{"formula": "PbFCl-type BiOBr", "xc": "BEEF-vdW", "formation energy [eV/atom]": -1.2, "expt.": "formation enthalpy = -297 kJ/mol, or -1.03 eV/atom"}